Simulation summary

When the reaction C4H9S* → C4H8 + SH* at a full inhibitor layer of butanethiol (bound by BuSH → C4H9S* + ½ H2; 5.7 per nm²) on clean (111) surface of iridium (1.59 nm² cell) is calculated with r2SCAN+rVV10, the newly formed H-S bond length in the product is 1.36 Å.

When the reaction C2H5S* → C2H4 + SH* at a full inhibitor layer of diethyl disulfide (bound by Et2S2 → 2 C2H5S*; 2.8 per nm²) on clean (100) surface of TiN (1.78 nm² cell) is calculated with r2SCAN+rVV10, the newly formed H-S bond length in the product is 1.35 Å.

When the reaction C4H9S* → C4H8 + SH* at a full inhibitor layer of butanethiol (bound by BuSH → C4H9S* + H*; 3.6 per nm²) on clean CoSi2(111) terminated by a Si-Co-Si trilayer (1.10 nm² cell) is calculated with r2SCAN+rVV10, the newly formed H-S bond length in the product is 1.36 Å.